tetragonal FeCoIn in I4mm, No. 107 by DFT-r2SCAN → net spin moment 1.53 μ_B/atom
CoPd in R-3m, at 10 GPa by DFT (LDA) → net spin moment 1.03 μ_B/atom; vs lab value: CoPd (phase not stated) at ambient pressure: saturation moment per atom = 1.16 μB
orthorhombic FeIr2Co in Pmmn, No. 59 by DFT (LDA) → net spin moment 0.52 μ_B/atom
Ba2CoZnO2S2 in P3m1 by optB88-vdW → net spin moment 0.38 μ_B/atom
cubic MnIn12 in Im-3, No. 204, under 2 GPa by DFT-PBEsol → net spin moment 0.23 μ_B/atom
tetragonal RbCuCoTe2 in I-4m2, No. 119, same cell size and shape as RbCuMnTe2 by DFT-HSE06 → net spin moment 0.60 μ_B/atom
tetragonal Pt2NiZn in I4/mmm, No. 139, magnetic moments reversed on every other (110) plane by AM05 → net spin moment 0.00 μ_B/atom
tetragonal Co5NiCu in I4mm, No. 107 by DFT-r2SCAN → net spin moment 1.39 μ_B/atom